DFT results

Compound & Space group & Case & Theory & b-axis lattice constant [angstrom] & Unit-cell parameter c [angstrom] & Density [g/cm³] & avg. NN distance rNN [angstrom] & Minimum first-shell distance around Sc [angstrom] & Longest Sc–X distance (X = first-shell neighbor) [angstrom] & experiment \\
\hline
monoclinic Sc2Te3 & C2/c, #15 & +3% (001) biaxial strain & DFT-PBEsol & 7.501 & 7.334 & 6.029 & 2.914 & 2.907 & 3.035 & unstrained Sc2Te3 (hexagonal): density = 5.29 g/cm³ (298 K) \\